First-principles data

LDA predicts that Ru2RhCoAl4 (P4/mmm) (remark: doubtful: it includes the strain energy of another functional's geometry) has a formation enthalpy of -0.75 eV/atom.
PBE predicts that an ultrathin sheet of ZrSe2 (-2.4% uniaxial strain along a shortest lattice vector) has a frequency of the lowest Γ-point optical mode (negative values denote imaginary frequencies) of 88.24 cm⁻¹.
LAK predicts that WSi2 (Fm-3m, No. 225) (remark: doubtful: it includes the strain energy of another functional's geometry) has a formation enthalpy of 0.73 eV/atom. Experimentally, WSi2 (tetragonal, I4/mmm) has a formation enthalpy of -92.9 kJ/mol, or -0.321 eV/atom.
PBE predicts that TmFe4C4 (P42/nmc) has a lattice parameter a of 4.831 Å and a lattice constant c of 6.907 Å.
PBE gives SnGeSi6 (R3m) (+3.6% biaxial strain in the (0001) plane, other dimensions held) an elastic strain energy of 31.90 meV atom⁻¹ and an avg. in-plane stress (+ = tension) of 5.832 GPa.
MACE-MPA-0 (machine-learned potential) predicts that Li4SrSe2I2 (P4/mmm, No. 123) (remark: without LO-TO splitting) has a highest optical phonon frequency at Γ of 403 cm⁻¹.
rev-vdW-DF2 predicts that W3MoSe7Te (P3m1) has a hole eff. mass (directional harmonic avg.) of 1.437 m_0.
r2SCAN gives CdCoF4 (I41/a) a maximum site-projected spin moment of 2.760 μB.